Computed values

the reaction MoO2F2* → MoO2F* + F* on Mo(110) precovered with 14.3 Al per nm² (1.12 nm² cell) was studied in optB88-vdW//rev-vdW-DF2 (remark: the same calculation in rev-vdW-DF2 missed its lab check on clean surfaces' barriers), where its ETS − E(gas-phase reactant) equals -3.50 eV and its ETS(covered) − ETS(clean), both relative to the gas phase equals 0.17 eV.